* Al2Ga2S3Se3 (space group Cm): rev-vdW-DF2 hole effective mass (harmonic mean over directions) 0.828 m₀
* Cd3S2Se2Zn (space group Pmm2): PBEsol hole effective mass (harmonic mean over directions) 0.215 m₀
* GeO6Ti2 (space group C222): PBE (remark: doubtful) hole effective mass (harmonic mean over directions) 2.325 m₀
* LaO8Si2Ta (space group I-4m2): PBEsol (remark: doubtful) hole effective mass (harmonic mean over directions) 1.226 m₀
* ScAlN2 (space group Cm): PBEsol hole effective mass (harmonic mean over directions) 1.412 m₀
* ordered In0.75Ga0.25P (space group P-43m): PBEsol hole effective mass (harmonic mean over directions) 0.146 m₀
* ordered GaTe0.5Se0.5 (space group P63mc), two-dimensional crystal, 2 ML: rev-vdW-DF2 hole effective mass (harmonic mean over directions) 0.205 m₀
* MgZn4O5 (space group I-4): PBE hole effective mass (harmonic mean over directions) 0.599 m₀
* FeSTe (space group Pmn21): revTPSS hole effective mass (harmonic mean over directions) 0.594 m₀
* Hf2O12Sr4TiZr (space group P4/m): PBE (remark: doubtful) hole effective mass (harmonic mean over directions) 1.927 m₀
* AlGaN4ScY (space group Pm): r2SCAN+D3(BJ) (remark: doubtful) hole effective mass (harmonic mean over directions) 1.304 m₀
* BiSb3S4Br4 (space group Pm): PBE+D4 hole effective mass (harmonic mean over directions) 0.754 m₀
* ordered Sb2S1.5Te1.5 (space group Cm), two-dimensional crystal, 2 ML: LDA (remark: doubtful: the gap is so narrow that the bands may be inverted) hole effective mass (harmonic mean over directions) 0.405 m₀
* Al3Ga2N8Sc3 (space group Pm): PBEsol (remark: doubtful) hole effective mass (harmonic mean over directions) 4.880 m₀
* SSb2SeTe (space group R3m): r2SCAN+D4 hole effective mass (harmonic mean over directions) 0.596 m₀
* PtSSe5Sn2 (space group Cm), two-dimensional crystal, 1-layer-thick film: LDA (remark: doubtful) hole effective mass (harmonic mean over directions) 0.683 m₀
* AlAsIn2P2 (space group Cm): revPBE+D3(BJ) hole effective mass (harmonic mean over directions) 0.188 m₀
* Ta2AsPO10 (space group C2): PBEsol (remark: doubtful) hole effective mass (harmonic mean over directions) 4.411 m₀
* InGaSe2 (space group P63mc): rSCAN hole effective mass (harmonic mean over directions) 0.216 m₀
* FH2K9Te3 (space group P-3m1): PBE hole effective mass (harmonic mean over directions) 0.869 m₀
* Mo2NbReS8 (space group Pm): PBE+D3(BJ) hole effective mass (harmonic mean over directions) 0.819 m₀
* Hf3S5Se3Zr (space group Pm): rev-vdW-DF2 hole effective mass (harmonic mean over directions) 0.289 m₀
* SrCa3Pb2Ti2O12 (space group P-4): PBE (remark: doubtful) hole effective mass (harmonic mean over directions) 4.342 m₀
* SSeSn (space group Cm), two-dimensional crystal, 1-layer-thick film: PBE+D3(BJ) hole effective mass (harmonic mean over directions) 0.402 m₀
* Hf3S5Se (space group P31m): LDA hole effective mass (harmonic mean over directions) 0.548 m₀
* Cd2Mg4SSe2Te3 (space group Cm): GLLB-SC (remark: doubtful) hole effective mass (harmonic mean over directions) 0.541 m₀
* LaSiGeTaO8 (space group I-4m2): PBEsol (remark: doubtful) hole effective mass (harmonic mean over directions) 0.964 m₀
* Cd3MgO8Zn4 (space group P3m1): PBE hole effective mass (harmonic mean over directions) 0.338 m₀
* Ge4SSe5Sn4Te2 (space group Pm): optB88-vdW hole effective mass (harmonic mean over directions) 0.831 m₀
* HgTiN2 (space group P3m1): GLLB-SC (remark: doubtful) hole effective mass (harmonic mean over directions) 2.130 m₀
* Al3Be2GaO8 (space group Pm): PBE hole effective mass (harmonic mean over directions) 2.530 m₀, arithmetic mean of the Voigt and Reuss shear moduli 61.49 GPa, isotropic Young's modulus in the Voigt–Reuss–Hill (VRH) scheme 162.8 GPa, highest zone-center phonon frequency of the computed cell 870.7 cm^-1, ΔE_mix vs. P21/m BeGa2O4 and P21/m BeAl2O4 6.118 meV per atom, Hill-averaged Poisson ratio 0.323
* KRb3Ta4O12 (space group Cm): LDA (remark: doubtful) hole effective mass (harmonic mean over directions) 5.629 m₀